Calculated properties

formula	space group	theory	remark	result
HfZrCoCu	Amm2	r2SCAN meta-GGA	-	mean spins by Hirshfeld partitioning (Co) 0.99 μB
Ti3FeRh2Al3	P-62m	r2SCAN meta-GGA	-	mean spins by Hirshfeld partitioning (Fe) 0.66 μB
FeCoAlSi	#216	r2SCAN meta-GGA	The state that began with all its spins parallel has moments of quite other sizes, and lies 19 meV per spin above this order in r2SCAN, which is far less than in the model. So its spins don't follow the model, and none of these values can be relied on	mean spins by Hirshfeld partitioning (Fe) 0.66 μB
HfZrFeCu	#216	r2SCAN meta-GGA	-	mean spins by Hirshfeld partitioning (Fe) 1.51 μB
TiTa14Cr	Cmmm	r2SCAN meta-GGA	-	mean spins by Hirshfeld partitioning (Cr) 2.31 μB
Y12Co6Sb	#204	r2SCAN meta-GGA	-	mean spins by Hirshfeld partitioning (Co) 0.83 μB
Ti2CrAu	#123	r2SCAN meta-GGA	-	mean spins by Hirshfeld partitioning (Cr) 1.16 μB
La4FeZn	#15	r2SCAN meta-GGA	-	mean spins by Hirshfeld partitioning (Fe) 2.05 μB
La12Co6Pd	Im-3	r2SCAN meta-GGA	-	mean spins by Hirshfeld partitioning (Co) 0.83 μB
YZrCo2Zn	#44	r2SCAN meta-GGA	-	mean spins by Hirshfeld partitioning (Co) 0.89 μB
V6CrPt	#38	r2SCAN meta-GGA	-	mean spins by Hirshfeld partitioning (Cr) 1.46 μB
ScZr2Fe	#62	r2SCAN meta-GGA	-	mean spins by Hirshfeld partitioning (Fe) 1.41 μB
Sc5Co2Cu	#140	r2SCAN meta-GGA	-	mean spins by Hirshfeld partitioning (Co) 0.53 μB
Ta4FeNi	#124	r2SCAN meta-GGA	-	mean spins by Hirshfeld partitioning (Fe) 1.44 μB
Sc4CoCu2Zn	#166	r2SCAN meta-GGA	-	mean spins by Hirshfeld partitioning (Co) 1.22 μB
Nb2Co2Pd	#127	r2SCAN meta-GGA	The state that began with all its spins parallel has moments of quite other sizes, and lies 15 meV per spin above this order in r2SCAN, which is far less than in the model. So its spins don't follow the model, and none of these values can be relied on	mean spins by Hirshfeld partitioning (Co) 0.76 μB